Pt5 cluster on Cu(111), unreacted with the surface by GGA-PBEsol (remark: the same calculation in r2SCAN+rVV10 missed its lab check; a larger cell may hold a lower, longer shape) → energy of the heaped or upright form less the flat-lying form 1.02 eV
Mn_4 on TiN(111) whose next N layer is fully replaced by NH, unreacted with the surface by r2SCAN+rVV10 (remark: this method missed its lab check; rests on an intact structure that is metastable against reacting with the surface; an idealized termination) → energy of the heaped or upright form less the flat-lying form -0.02 eV
Pt5 cluster on Ag(111), unreacted with the surface by RPBE (remark: the same calculation in r2SCAN+rVV10 missed its lab check; a larger cell may hold a lower, longer shape; rests on an intact structure that is metastable against reacting with the surface) → energy of the heaped or upright form less the flat-lying form 0.78 eV
Pd_6 on 2D hexagonal BN (monolayer), unreacted with the surface by HSE06+D3(BJ)//r2SCAN+rVV10 (remark: the same calculation in r2SCAN+rVV10 missed its lab check; the flat form may be barely stable, or a saddle) → energy of the heaped or upright form less the flat-lying form -1.87 eV
Ru3 cluster adsorbed on clean RuO2(110), unreacted with the surface by r2SCAN+rVV10 (remark: this method missed its lab check; rests on an intact structure that is metastable against reacting with the surface; the slab's magnetism may be an artefact; the heaped form may be barely stable, or a saddle) → energy of the heaped or upright form less the flat-lying form 1.25 eV
adsorbed copper cluster of 2 atoms on single-layer MoS2, unreacted with the surface by r2SCAN+rVV10 (remark: this method missed its lab check) → energy of the heaped or upright form less the flat-lying form 0.08 eV
a 6-atom Pt cluster on monolayer WS2, unreacted with the surface by rev-vdW-DF2 (remark: the same calculation in r2SCAN+rVV10 missed its lab check) → energy of the heaped or upright form less the flat-lying form -1.36 eV
a 2-atom Mo cluster on Si(111), with one CH3 on each top Si atom, unreacted with the surface by rev-vdW-DF2 (remark: the same calculation in r2SCAN+rVV10 missed its lab check; rests on an intact structure that is metastable against reacting with the surface) → energy of the heaped or upright form less the flat-lying form 0.08 eV
a 4-atom Rh cluster on bare β-Si3N4(0001), unreacted with the surface by r2SCAN+rVV10 (remark: this method missed its lab check; the surface is metastable, as it has a lower form) → energy of the heaped or upright form less the flat-lying form 0.89 eV
Al4 cluster adsorbed on clean MgO(100), unreacted with the surface by HSE06+D3(BJ)//r2SCAN+rVV10 (remark: the same calculation in r2SCAN+rVV10 missed its lab check) → energy of the heaped or upright form less the flat-lying form 0.83 eV
a 6-atom Cu cluster on bare monoclinic HfO2(-111), unreacted with the surface by HSE06+D3(BJ)//r2SCAN+rVV10 (remark: the same calculation in r2SCAN+rVV10 missed its lab check) → energy of the heaped or upright form less the flat-lying form 0.36 eV
Ag4 cluster on Ir(111), unreacted with the surface by RPBE (remark: the same calculation in r2SCAN+rVV10 missed its lab check) → energy of the heaped or upright form less the flat-lying form 0.30 eV
adsorbed ruthenium cluster of 6 atoms on single-layer MoSe2, unreacted with the surface by rev-vdW-DF2 (remark: the same calculation in r2SCAN+rVV10 missed its lab check; its magnetic state differs between methods) → energy of the heaped or upright form less the flat-lying form -1.61 eV
Mn6 cluster adsorbed on clean AlN(10-10), unreacted with the surface by GGA-PBEsol (remark: the same calculation in r2SCAN+rVV10 missed its lab check; a larger cell may hold a lower, longer shape) → energy of the heaped or upright form less the flat-lying form -0.19 eV
Ni_4 on ML 1T-HfS2, unreacted with the surface by GGA-PBEsol (remark: the same calculation in r2SCAN+rVV10 missed its lab check) → energy of the heaped or upright form less the flat-lying form 2.91 eV
5-atom cluster of molybdenum on an α-cristobalite SiO2(101) slab terminated with 4.9 single silanols nm⁻², unreacted with the surface by GGA-PBEsol (remark: the same calculation in r2SCAN+rVV10 missed its lab check; may include a change of the surface itself; rests on an intact structure that is metastable against reacting with the surface; the flat form isn't level) → energy of the heaped or upright form less the flat-lying form -2.66 eV